Computed values

Calculations on Mn3Fe(PO4)4 [Pm] with r2SCAN+U yield a G of 40.4 GPa, an elastic modulus of 96.8 GPa, a lateral contraction ratio ν of 0.20, a crystallographic density D_x of 3.62 g/cm³, a bulk modulus (K) of 53.0 GPa and a universal anisotropy index A^U of 1.8.